Simulation summary

crystal; symmetry; system; functional; result
TiSnSe4; -; sheet, in-plane εxx = εyy = -0.75%; GGA-PBE; "N(E) within ~0.2 eV of EF 0.214 states/eV per atom; strain energy Es 1.153 meV per atom; average in-plane stress (tensile positive) -0.565 N/m"
monoclinic SnCdSeTe; Pm; -; r2SCAN+rVV10; mean atomic volume 27.6 Å^3/atom